First-principles data

We ran LAK on r²SCAN geometries on an O atom (bonded to 1 In, 1 Ga and 1 Zn at 1.85 to 2.07 Å) in low-density amorphous InGaZnO₄ (5.24 g/cm³) (sample 2, generated by quenching, no defect introduced) (remark: such values missed their lab check; a learned potential made the glass) and found that its nuclear quadrupole coupling constant C_Q of ¹⁷O is 4.02 MHz.